DFT results

r²SCAN gives Bi4PdO7 [C2/m] a mean Bader charge (Bi) of 1.93 e, a mean Bader charge (Pd) of 0.81 e and a mean Bader charge (O) of -1.22 e.

r²SCAN predicts that rhombohedral Cs$_2$NaAu$_3$F$_{12}$ [R$\bar{3}$] has a mean Bader charge (Cs) of 0.95 e, a mean Bader charge (Na) of 0.91 e, a mean Bader charge (Au) of 1.54 e and a mean Bader charge (F) of -0.62 e.

r2SCAN+rVV10 gives scheelite-type NH$_4$ReO$_4$ a mean Bader charge (N) of -1.18 e, a mean Bader charge (H) of 0.51 e, a mean Bader charge (Re) of 2.95 e and a mean Bader charge (O) of -0.95 e.

r²SCAN predicts that trigonal AgCdRhCl$_6$ [P$\bar{3}$1c] has a mean Bader charge (Ag) of 0.69 e, a mean Bader charge (Cd) of 1.22 e, a mean Bader charge (Rh) of 1.02 e and a mean Bader charge (Cl) of -0.49 e.

r²SCAN predicts that orthorhombic Ta$_2$CoB$_2$ [Immm] has a mean Bader charge (Ta) of 1.30 e, a mean Bader charge (Co) of -0.43 e and a mean Bader charge (B) of -1.09 e.

r²SCAN predicts that tetragonal Y$_2$CoCuC [P4/mmm] has a mean Bader charge (Y) of 1.67 e, a mean Bader charge (Co) of -0.34 e, a mean Bader charge (Cu) of -1.32 e and a mean Bader charge (C) of -1.68 e.

r2SCAN+rVV10 predicts that Cs3InS3 [C2/m] has a mean Bader charge (Cs) of 0.79 e, a mean Bader charge (In) of 1.25 e and a mean Bader charge (S) of -1.21 e.

r²SCAN predicts that orthorhombic Y$_3$ZnS$_2$ [Immm] has a mean Bader charge (Y) of 1.69 e, a mean Bader charge (Zn) of -1.78 e and a mean Bader charge (S) of -1.64 e.